DFT results

At the HSE06 on r2SCAN geometries level, an In atom (bonded to 6 O at 2.11 to 2.36 Å) in amorphous 1:1:2 indium-gallium-zinc oxide (defect-free, melt-quenched sample 1) (remark: such values missed their lab check, which had only other elements; a learned potential made the glass) shows a ¹¹⁵In quadrupole coupling C_Q (eQV_zz/h) of -193 MHz. At the r2SCAN level, an In atom (bonded to 5 O; 3.91 Å from the defect) at interstitial H (charge -1; as H on metal; nearest metals Zn at 1.6 Å, In at 2.0 Å, Zn at 2.5 Å, Zn at 2.5 Å and Ga at 3.0 Å) in am-InGaZnO4 (remark: such values missed their lab check, which had only other elements; a learned potential made the glass; usually not the lowest form at this charge) shows a ¹¹⁵In quadrupole coupling C_Q (eQV_zz/h) of 237 MHz and an EFG asymmetry parameter η of 0.72. At the HSE06 on r2SCAN geometries level, an In atom (bonded to 5 O; to 6 O without the defect; 2.87 Å from the defect) at an O vacancy (charge +2; the missing O was bonded to 1 In, 1 Ga and 1 Zn; nearest metals Zn at 2.1 Å, Ga at 2.7 Å, In at 2.9 Å, Zn at 3.4 Å and Ga at 3.5 Å) in amorphous In-Ga-Zn oxide (In:Ga:Zn = 1:2:1) (remark: such values missed their lab check, which had only other elements; a learned potential made the glass; includes a lasting rearrangement of the glass) shows a ¹¹⁵In quadrupole coupling C_Q (eQV_zz/h) of 381 MHz. According to r2SCAN, an In atom (bonded to 6 O; 3.83 Å from the defect) at an O vacancy (charge +2; the missing O was bonded to 1 In, 1 Ga and 2 Zn; nearest metals Zn at 1.9 Å, Ga at 2.0 Å, In at 2.0 Å, Zn at 2.7 Å and Zn at 3.7 Å) in amorphous 2:1:1 indium-gallium-zinc oxide (remark: such values missed their lab check, which had only other elements; a learned potential made the glass; includes a lasting rearrangement of the glass) has a ¹¹⁵In quadrupole coupling C_Q (eQV_zz/h) of 169 MHz and an EFG asymmetry parameter η of 0.23. According to r2SCAN, an In atom (bonded to 6 O and 1 H; to 6 O without the defect; 2.38 Å from the defect) at interstitial H (charge -1; as H on metal; nearest metals In at 1.7 Å, In at 2.4 Å, In at 3.1 Å, Zn at 3.3 Å and Zn at 3.6 Å) in amorphous 4:2:3 indium-gallium-zinc oxide (remark: such values missed their lab check, which had only other elements; a learned potential made the glass; usually not the lowest form at this charge) has a ¹¹⁵In quadrupole coupling C_Q (eQV_zz/h) of -321 MHz and an EFG asymmetry parameter η of 0.74. At the r2SCAN level, an In atom (bonded to 5 O; 2.75 Å from the defect) at an O vacancy holding two H (charge +2; as one H on metal and a hydroxyl; the missing O was bonded to 3 In and 1 Zn; nearest metals Zn at 1.9 Å, In at 2.2 Å, In at 2.2 Å, In at 2.7 Å and Zn at 3.3 Å) in amorphous oxide of In and Zn in the atomic ratio 1:1 (remark: such values missed their lab check, which had only other elements; a learned potential made the glass; the structure isn't a minimum in HSE06) shows a ¹¹⁵In quadrupole coupling C_Q (eQV_zz/h) of 293 MHz and an EFG asymmetry parameter η of 0.65. According to r2SCAN, an In atom (bonded to 6 O; 3.41 Å from the defect) at interstitial H (charge +1; as a hydroxyl; nearest metals In at 2.6 Å, In at 2.6 Å, In at 2.7 Å, In at 3.1 Å and In at 3.3 Å) in am-In2O3 (remark: such values missed their lab check, which had only other elements; a learned potential made the glass) has a ¹¹⁵In quadrupole coupling C_Q (eQV_zz/h) of 192 MHz and an EFG asymmetry parameter η of 0.85. According to r2SCAN, an In atom (bonded to 5 O; 2.81 Å from the defect) at interstitial H (charge -1; as H on metal; nearest metals In at 1.8 Å, Zn at 1.8 Å, In at 2.8 Å, Zn at 2.8 Å and Zn at 3.0 Å) in amorphous In-Ga-Zn oxide (In:Ga:Zn = 3:1:2) (remark: such values missed their lab check, which had only other elements; a learned potential made the glass; usually not the lowest form at this charge; includes a lasting rearrangement of the glass) has a ¹¹⁵In quadrupole coupling C_Q (eQV_zz/h) of -272 MHz and an EFG asymmetry parameter η of 0.89. According to r2SCAN with semicore states, an In atom (bonded to 6 O at 2.09 to 2.57 Å) in amorphous 10:1:1 indium-gallium-zinc oxide (defect-free, melt-quenched sample 1) (remark: such values missed their lab check, which had only other elements; a learned potential made the glass) has a ¹¹⁵In quadrupole coupling C_Q (eQV_zz/h) of 227 MHz. According to r2SCAN, an In atom (bonded to 6 O at 2.10 to 2.47 Å) in amorphous oxide of In and Ga in the atomic ratio 2:1 (defect-free, melt-quenched sample 1) (remark: such values missed their lab check, which had only other elements; a learned potential made the glass) has a ¹¹⁵In quadrupole coupling C_Q (eQV_zz/h) of 205 MHz and an EFG asymmetry parameter η of 0.73. According to HSE06 on r2SCAN geometries, an In atom (bonded to 5 O; 3.91 Å from the defect) at an O vacancy holding one H (charge +1; as H on metal; the missing O was bonded to 2 In and 2 Zn; nearest metals Zn at 2.2 Å, In at 2.2 Å, Zn at 2.6 Å, Zn at 2.6 Å and In at 2.7 Å) in amorphous 5:1:6 indium-gallium-zinc oxide (remark: such values missed their lab check, which had only other elements; a learned potential made the glass) has a ¹¹⁵In quadrupole coupling C_Q (eQV_zz/h) of 207 MHz. At the LAK on r2SCAN geometries level, an In atom (bonded to 6 O; 3.24 Å from the defect) at interstitial H (charge -1; as H on metal; nearest metals In at 1.9 Å, In at 1.9 Å, In at 2.1 Å, In at 3.0 Å and In at 3.2 Å) in amorphous oxide of In and Zn in the atomic ratio 5:1 (remark: such values missed their lab check, which had only other elements; a learned potential made the glass; usually not the lowest form at this charge; the sign means little, as η is near 1) shows a ¹¹⁵In quadrupole coupling C_Q (eQV_zz/h) of -186 MHz. At the LAK on r2SCAN geometries level, an In atom (bonded to 6 O; 3.30 Å from the defect) at interstitial H (charge -1; as H on metal; nearest metals Zn at 1.6 Å, In at 2.0 Å, In at 3.3 Å, Ga at 3.4 Å and In at 3.6 Å) in amorphous 2:2:1 indium-gallium-zinc oxide (remark: such values missed their lab check, which had only other elements; a learned potential made the glass; usually not the lowest form at this charge; includes a lasting rearrangement of the glass; the sign means little, as η is near 1) shows a ¹¹⁵In quadrupole coupling C_Q (eQV_zz/h) of 233 MHz. According to r2SCAN, an In atom (bonded to 6 O; 3.99 Å from the defect) at interstitial H (charge -1; as a hydroxyl; nearest metals Ga at 2.3 Å, Ga at 2.4 Å, Ga at 2.5 Å, In at 2.5 Å and In at 2.8 Å) in amorphous 2:3:1 indium-gallium-zinc oxide (remark: such values missed their lab check, which had only other elements; a learned potential made the glass; it may ionize in a larger cell; metals trap two of the electrons, and in HSE06 such forms are almost never as stable as charge +1; the sign means little, as η is near 1) has a ¹¹⁵In quadrupole coupling C_Q (eQV_zz/h) of 126 MHz and an EFG asymmetry parameter η of 0.92. At the HSE06 on r2SCAN geometries level, an In atom (bonded to 5 O; 3.74 Å from the defect) at an O vacancy (charge 0; the missing O was bonded to 2 In and 1 Ga; nearest metals Ga at 1.6 Å, In at 2.2 Å, In at 2.6 Å, Ga at 3.0 Å and In at 3.6 Å) in amorphous oxide of In and Ga in the atomic ratio 3:1 (remark: such values missed their lab check, which had only other elements; a learned potential made the glass; the sign means little, as η is near 1) shows a ¹¹⁵In quadrupole coupling C_Q (eQV_zz/h) of -352 MHz. At the HSE06 on r2SCAN geometries level, an In atom (bonded to 5 O and 1 H; to 6 O without the defect; 2.15 Å from the defect) at an O vacancy holding two H (charge +2; as one H on metal and a hydroxyl; the missing O was bonded to 2 In, 1 Ga and 1 Zn; nearest metals Zn at 1.9 Å, In at 2.2 Å, Ga at 2.4 Å, In at 2.6 Å and Zn at 3.2 Å) in amorphous 2:1:2 indium-gallium-zinc oxide (remark: such values missed their lab check, which had only other elements; a learned potential made the glass) shows a ¹¹⁵In quadrupole coupling C_Q (eQV_zz/h) of 228 MHz. According to r2SCAN, an In atom (bonded to 5 O; 3.39 Å from the defect) at an O vacancy holding one H (charge -1; as H on metal; the missing O was bonded to 1 In and 2 Ga; nearest metals Ga at 1.4 Å, In at 1.9 Å, Ga at 2.1 Å, In at 3.4 Å and Ga at 3.5 Å) in amorphous 1:4:1 indium-gallium-zinc oxide (remark: such values missed their lab check, which had only other elements; a learned potential made the glass; metals trap two of the electrons, and in HSE06 such forms are almost never as stable as charge +1) has a ¹¹⁵In quadrupole coupling C_Q (eQV_zz/h) of -212 MHz and an EFG asymmetry parameter η of 0.46. According to r2SCAN, an In atom (bonded to 5 O at 2.11 to 2.19 Å) in amorphous oxide of In and Zn in the atomic ratio 1:2 (defect-free, melt-quenched sample 1) (remark: such values missed their lab check, which had only other elements; a learned potential made the glass) has a ¹¹⁵In quadrupole coupling C_Q (eQV_zz/h) of 211 MHz and an EFG asymmetry parameter η of 0.49. According to r2SCAN, an In atom (bonded to 5 O; to 6 O without the defect; 2.99 Å from the defect) at interstitial H (charge -1; as a hydroxyl; nearest metals Ga at 2.5 Å, In at 2.6 Å, In at 2.8 Å, In at 2.9 Å and In at 3.0 Å) in amorphous oxide of In and Ga in the atomic ratio 1:1 (remark: such values missed their lab check, which had only other elements; a learned potential made the glass; metals trap two of the electrons, and in HSE06 such forms are almost never as stable as charge +1; includes a lasting rearrangement of the glass) has a ¹¹⁵In quadrupole coupling C_Q (eQV_zz/h) of 286 MHz and an EFG asymmetry parameter η of 0.65. According to r2SCAN, an In atom (bonded to 6 O; 3.80 Å from the defect) at an O vacancy (charge 0; the missing O was bonded to 2 In and 2 Ga; nearest metals Ga at 1.5 Å, Ga at 1.7 Å, In at 2.3 Å, In at 2.4 Å and Ga at 3.4 Å) in amorphous 4:1:1 indium-gallium-zinc oxide (remark: such values missed their lab check, which had only other elements; a learned potential made the glass; the structure isn't a minimum in HSE06) has a ¹¹⁵In quadrupole coupling C_Q (eQV_zz/h) of -206 MHz and an EFG asymmetry parameter η of 0.48.